First-principles data

compound, space group, system, theory, remark, surface energy [J/m2]
MgMnF4(010), #15, 10.8 Å film, PET-OMat-S (machine-learned potential), -, 0.36
Zr6Zn5In, Immm, "(001) surface, 6.5 Å film", r2SCAN, -, 1.74
TiVCoAl(110), #216, 4.2 Å film, r2SCAN, -, 2.23
TiNbMo2N4, P-6m2, "(11-20) surface, 4.3 Å film", vdW-DF-cx, doubtful: it includes the strain energy of another functional's geometry, 3.17
Hf2VN3(10-10), #164, 8.1 Å film, r2SCAN, doubtful, 2.52
Co4Ni5(100), #139, 7.4 Å film, PBEsol, -, 2.81
VMo2, I4/mmm, "(001) surface, 9.2 Å film", LDA, doubtful: it includes the strain energy of another functional's geometry, 4.11
Ca2YAg(110), #99, 5.2 Å film, MACE-MPA-0 (machine-learned potential), -, 0.55